Simulation summary

interstitial H at the interfaces of Si3N4 on both polar surfaces of GaN, in GaN, 3.7 Å from the Ga-face GaN(0001)/Si3N4 interface (no. 1), bonded to 1 N for q = +1 and 2 Ga for q = -1 by HISS (remark: one site in one model; its depth differs with its charge; the same calculation in HSE06 missed its lab check) => defect transition level (+1/-1) above EV of GaN 3.31 eV
Ga-site vacancy close to the SiO2/GaN(1-100) interface, 1.5 Å deep in GaN, measured from interface 2, 4-fold coordinated by N by TASK (remark: one site in one model; a metastable level in HSE06; the defect moves or rebonds away from this site; the same calculation in HSE06 missed its lab check) => defect transition level (+3/+2) above EV of GaN 0.41 eV, defect transition level (+3/0) above EV of GaN 0.29 eV, defect transition level (+2/+1) above EV of GaN 0.18 eV